## GaN, N–Sc complex (Nᵢ–Sc_Ga), in its lowest form at each charge
HSE06 results
remark: not checked against measurements
lowest principal value of the elastic dipole (positive if it expands the crystal) (charge 0): 13.9 eV
middle principal value of the elastic dipole (positive if it expands the crystal) (charge 0): 17.4 eV
highest principal value of the elastic dipole (positive if it expands the crystal) (charge 0): 27.7 eV

## Si, Co–Zn complex (Coᵢ–Zn_Si), in its lowest form at each charge
DD-r2SCAN results
remark: the spin is unsure
lowest principal value of the elastic dipole (positive if it expands the crystal) (charge 0): -2.8 eV
middle principal value of the elastic dipole (positive if it expands the crystal) (charge 0): 3.4 eV
highest principal value of the elastic dipole (positive if it expands the crystal) (charge 0): 6.6 eV

## ferroelectric orthorhombic HfO₂, H–Ti complex (Hᵢ–Ti_Hf), in its lowest form at each charge
HSE06 results
remark: the supercell may bias an open shell's anisotropy; not checked against measurements
lowest principal value of the elastic dipole (positive if it expands the crystal) (charge -2, Fermi level at the valence band top): -2.4 eV
middle principal value of the elastic dipole (positive if it expands the crystal) (charge -2, Fermi level at the valence band top): 6.6 eV
highest principal value of the elastic dipole (positive if it expands the crystal) (charge -2, Fermi level at the valence band top): 9.5 eV

## α-quartz SiO₂ (space group P3₂21), F–Ge complex (Fᵢ–Ge_Si), in its lowest form at each charge
r2SCAN results
remark: the supercell may bias an open shell's anisotropy; not checked against measurements
lowest principal value of the elastic dipole (positive if it expands the crystal) (charge 0): -0.3 eV
middle principal value of the elastic dipole (positive if it expands the crystal) (charge 0): 1.7 eV
highest principal value of the elastic dipole (positive if it expands the crystal) (charge 0): 8.8 eV

## α-Al2O3 (space group R-3c), Ga on Al's site next to Zr on Al's site, in its lowest form at each charge
DD-r2SCAN results
remark: not checked against measurements
lowest principal value of the elastic dipole (positive if it expands the crystal) (charge +1, Fermi level at the valence band top): 22.2 eV
middle principal value of the elastic dipole (positive if it expands the crystal) (charge +1, Fermi level at the valence band top): 22.2 eV
highest principal value of the elastic dipole (positive if it expands the crystal) (charge +1, Fermi level at the valence band top): 23.8 eV